Calculated properties

formula  system  theory  remark  interlayer binding energy per van der Waals gap [meV/Å^2]
few-layer MoS2 (N = 4, stacking order AbA BcB CbC BaB)  site order: bottom to top, uppercase = anion  optB86b-vdW  not checked against measurements; this method probably binds layers somewhat too strongly  25.25